DFT results

single interstitial Ni atom in a-Y₂Si₂O₇, 0 charge state, average over supercells | PBEsol on r²SCAN geometries (remark: not checked against measurements; a learned potential made the glass; may be too low, as a lower state was found) | barrier to migrate 10 Å from its lowest site: 1.61 eV
single interstitial Ga atom in a-Y₂O₃, +3 charge state, average over supercells | DD-PBE0 on r²SCAN geometries (remark: not checked against measurements; a learned potential made the glass) | barrier to migrate 10 Å from its lowest site: 4.38 eV
Ni_i in a-Si:H ([H] = 10 at.%), 0 charge state, average over supercells | DD-PBE0 on r²SCAN geometries (remark: not checked against measurements; a learned potential made the glass; a saddle is unconfirmed) | barrier to migrate 10 Å from its lowest site: 1.12 eV
an extra Rh atom in borophosphosilicate glass with three B and two P to 14 Si, charge +1, mean over cells | DD-PBE0 on r²SCAN geometries (remark: not checked against measurements; the glass is a bond-switching model) | barrier to migrate 10 Å from its lowest site: 1.61 eV
an extra W atom in amorphous Si4O5N2, charge 0, mean over cells | DD-PBE0 on r²SCAN geometries (remark: not checked against measurements; a learned potential made the glass; an electronic state is unsure) | barrier to migrate 10 Å from its lowest site: 4.37 eV
single interstitial Ru atom in a-GeSe, 0 charge state, average over supercells | PBEsol on r²SCAN geometries (remark: not checked against measurements; a learned potential made the glass; a saddle is unconfirmed) | barrier to migrate 10 Å from its lowest site: 2.43 eV
single interstitial Co atom in a-HfSiO₄, 0 charge state, average over supercells | DD-PBE0 on r²SCAN geometries (remark: not checked against measurements; a learned potential made the glass; charge or spin leaves the guest in some cells; an electronic state is unsure) | barrier to migrate 10 Å from its lowest site: 1.15 eV
interstitial W atom in a-SiOₓ (x = 1.5), 0 charge state, average over supercells | DD-PBE0 on r²SCAN geometries (remark: not checked against measurements; the glass is a bond-switching model; an electronic state is unsure) | barrier to migrate 10 Å from its lowest site: 3.89 eV
single interstitial Ir atom in a-In₂O₃, -1 charge state, average over supercells | HSE06 on r²SCAN geometries (remark: not checked against measurements; a learned potential made the glass; charge or spin leaves the guest in some cells; an electronic state is unsure; a lower path may be missing) | barrier to migrate 10 Å from its lowest site: 3.14 eV
single interstitial Mn atom in a-Si₃N₄, +1 charge state, average over supercells | DD-PBE0 on r²SCAN geometries (remark: not checked against measurements; a learned potential made the glass; the guest binds to a flaw of the glass in some cells; a lower path may be missing) | barrier to migrate 10 Å from its lowest site: 3.58 eV
single interstitial Ge atom in a-Ta₂O₅, +4 charge state, average over supercells | PBEsol on r²SCAN geometries (remark: not checked against measurements; a learned potential made the glass; a lower path may be missing) | barrier to migrate 10 Å from its lowest site: 2.57 eV
single interstitial Ca atom in a-In₂O₃, +2 charge state, average over supercells | DD-PBE0 on r²SCAN geometries (remark: not checked against measurements; a learned potential made the glass) | barrier to migrate 10 Å from its lowest site: 2.73 eV